Simulation summary

HSE06 hybrid DFT predicts that the (11-20) face of trigonal intermetallic Nb₄V₂Mo₃ [P-3m1, #164] (d_slab = 4.5 Å) has a density of states within about 0.2 eV of the Fermi level of 1.058 states/eV per atom. r2SCAN+D3(BJ) gives Cl substituting for O (site 4 of 4) in Ba2ZnSi2O7 [C2/c] (1 in 14) a substitution energy of 4.90 eV. HSE06 hybrid DFT predicts that the (001) face of orthorhombic perovskite CaCrO₃ (d_slab = 10.5 Å) (remark: not the ground state) has an ionization energy of 6.62 eV. r2SCAN meta-GGA gives the (10-10) surface of Sc4AgCu2Ga [R-3m] (5.4 Å film) a work function of 3.53 eV. HSE06 hybrid DFT gives Ba2Sc2Sb2P [I4/mmm] a calculated band gap of 0.00 eV. HISS predicts that the (001) face of tetragonal TiPd₄Ni₃Ge₄ (titanium palladium nickel germanide) [P-42m, #111] (d_slab = 6.4 Å) (remark: doubtful) has a work function of 4.69 eV. r2SCAN+D3(BJ)-ATM predicts that the (110) surface of zircon-type ScVO4 [I41/amd] (12.0 Å film) (remark: doubtful: it includes the strain energy of another functional's geometry) has a surface energy of 1.01 J/m2. vdW-DF gives monoclinic TiMoS₂SeTe [Pm, #6] a calculated band gap of 0.00 eV. DFT (PBEsol) predicts that monoclinic In₃PAs₂ [Pm, #6] has a formation energy of -0.19 eV/atom. DD-RSH-CAM gives Se at the Te position (site 4 of 4) in orthorhombic NbMo₂ReTe₈ (niobium molybdenum rhenium telluride) [Pmm2, #25] (1 of 32 replaced) a calculated widest gap near the Fermi level of 0.972 eV and a calculated gap between filled and empty levels of 0.972 eV. r2SCAN meta-GGA gives a neutral In vacancy (site 1 of 4) in In4Ga2P5As [Pm] (24-atom cell, from the pure elements) a formation energy of 4.08 eV. BEEF-vdW predicts that a neutral Al antisite on the Sc site in rhombohedral intermetallic Sc₂AuAl₃ [R-3m, #166] (periodic cell with 24 atoms) has a density of states within about 0.4 eV of the Fermi level of 0.656 states/eV per atom.